Calculated properties

formula, symmetry, system, functional, remark, result
O5 Sn1 W1, "Cc, no. 9", -2% uniaxial strain along [010], AM05, doubtful, CBM effective mass 1.36 m0
Ag9 Au1 In1 Sn1, "P4mm, no. 99", +1% uniaxial strain along [001], PET-OMAD-S (machine-learned potential), -, volume per atom 18 Å^3/atom
hexagonal InGaO3, P63/mmc, +2% biaxial strain in the (0001) plane, PBE, -, CBM effective mass 0.19 m0
Ca1 O4 Zn3, "C2/m, no. 12", -, SevenNet-l3i5 (machine-learned potential), -, isotropic shear modulus μ (Hill approximation) 42.08 GPa; isotropic Young's modulus in the Voigt–Reuss–Hill (VRH) scheme 109.1 GPa; ν (Hill average) 0.296; longitudinal wave speed cL in a polycrystal 5.124 km s⁻¹; aggregate shear-wave velocity VS 2.760 km s⁻¹; Debye temperature derived from elastic moduli 409.0 K
ordered PbHf0.5Ti0.5O3, "P4/mmm, no. 123", -, HSE06, -, calculated energy gap 2.9 eV
Al4 Co1 Pt1 Rh2, "Cmmm, no. 65", -, r²SCAN, -, net magnetic moment μ 0.2 Bohr magnetons per atom
Ag1 In1 O4 Sr2, "P4/mmm, no. 123", -, PBE, without LO-TO splitting, ω_max(Γ) 716 cm^-1
Mo1 S1 Se1, -, "two-dimensional crystal, -3% biaxial strain in its plane", r²SCAN, -, electron affinity χ 3.9 eV
m-hafnia, -, "+3% biaxial strain in the (001) plane, other dimensions held", PBEsol, -, mean in-plane stress σ∥ (positive = tensile) 14.32 GPa
Cd1 In2 Se2 Te2, "C2, no. 5", -, HSE06@PBE, -, calculated energy gap 1.3 eV
ordered In0.75Ga0.125Al0.125N, "P3m1, no. 156", -4.5% uniaxial strain along [0001], HSE06@PBE, -, calculated minimum vertical band gap 1.404 eV
Ba3CoIrO6, C2/c, -, PBE+U, -, net magnetic moment μ 0.2 Bohr magnetons per atom